With N12, we obtain for the MoTa4W (110) surface [P4/mmm] (film 6.8 angstroms in thickness) a density of states within about 0.2 eV of the Fermi level of 1.145 states/eV per atom.
Calculations on perovskite O3ScY with DD-RSH-CAM yield a theoretical widest gap near the Fermi level of 7.872 eV and a theoretical gap between filled and empty levels of 7.872 eV. When O3ScY (amorphous) is measured, the band gap is 6.0 eV (film).
With r2SCAN meta-GGA, we obtain for the (100) surface of La4HfAs5 [I4] (4.7 Å film) a density of states within about 0.2 eV of the Fermi level of 0.614 states/eV per atom.
Calculations on Ag4AuSnBi2 [P-4m2] with r2SCAN meta-GGA yield a theoretical band gap of 0.0 eV.
Calculations on the IrMo (110) surface [P4/mmm] (film 7.7 angstroms in thickness) with DFT (PBEsol) yield a work function of 4.8 eV.
With r2SCAN meta-GGA, we obtain for the Au3Ca2Sr (101) surface [P4/mmm] (film 3.4 angstroms in thickness) a work function of 3.1 eV.
With RS-DDH, we obtain for Cs3AgF4 [Immm] a theoretical widest gap near the Fermi level of 6.142 eV and a theoretical gap between filled and empty levels of 6.142 eV.
Calculations on Hf substituting for Sc (site 1 of 4) in Sc9ZrIn2 [P4/mmm] (1 in 18) with MS-PBEl yield a density of states within about 0.4 eV of the Fermi level of 1.285 states/eV per atom.